DFT results

1. cubic Cu in Fm-3m, interstitial B paired with Al substituting for Cu, cell with 108 lattice sites, defect–defect distance 3.17 Å, 3 bridging host atoms, B 6-fold coordinated to Cu: r2SCAN shortest B-Cu distance 1.94 Å